Computed values

## BaRuY3 (Pmma, No. 51)
GGA-PBEsol results
ΔHf: -0.16 eV atom⁻¹